{"formula": "Sb4Ga3AlN8", "sg": "P3m1", "xc": "PBEsol", "volume per atom [Å³ per atom]": 15.0}
{"formula": "Ni3S2", "sg": "R32", "case": "-0.8% uniaxial strain along [11-20]", "lab value": "unstrained Ni3S2 (heazelwoodite, rhombohedral, R32): a = 5.746, c = 7.134 Å; unstrained Ni3S2 (heazlewoodite, R32): density 5.82 g/cm³ (measured specific gravity, natural mineral)", "xc": "PBEsol", "lattice parameter c [angstrom]": 7.012, "crystal density [g/cm³]": 6.225, "average nearest-neighbor distance ⟨dNN⟩ [angstrom]": 2.210, "smallest first-neighbour distance of nickel [angstrom]": 2.209, "longest Ni–X distance (X = first-shell neighbor) [angstrom]": 2.499, "average lateral strain [%]": 0.273}
{"formula": "AlAuTe₂", "sg": "P3m1, No. 156", "xc": "PBEsol", "crystal density [g/cm³]": 6.583, "average nearest-neighbor distance ⟨dNN⟩ [angstrom]": 2.645, "a [angstrom]": 4.426, "lattice parameter c [angstrom]": 7.125, "mean distance d_avg of the 4 nearest atoms from the Au site [angstrom]": 2.683}
{"formula": "Si₄TaTi₂V", "sg": "Pmm2, No. 25", "case": "(001)-plane biaxial strain: +1%", "xc": "PBE", "longest Ti–X distance (X = first-shell neighbor) [angstrom]": 2.955}
{"formula": "In5Bi3", "sg": "I4/mcm", "case": "at 1 GPa", "xc": "r2SCAN", "volume change [%]": -2.151}
{"formula": "AlBLa₃", "sg": "Pm3̄m, No. 221", "xc": "PBE", "E_f [eV atom⁻¹]": -0.03}
{"formula": "Cd₂MnTe₄Zn", "sg": "Cm, No. 8", "xc": "PBE", "crystal density [g/cm³]": 5.320, "average nearest-neighbor distance ⟨dNN⟩ [angstrom]": 2.741, "a [angstrom]": 15.08, "lattice parameter b [angstrom]": 4.556, "lattice parameter c [angstrom]": 7.893, "conventional unit cell angle β [deg]": 99.97}
{"formula": "PbSSnTe", "sg": "Pmm2, No. 25", "case": "(001)-plane biaxial strain: -0.5%", "xc": "r2SCAN", "E_strain [meV per atom]": 0.428, "average in-plane normal stress (+ tensile, − compressive) [GPa]": -0.426}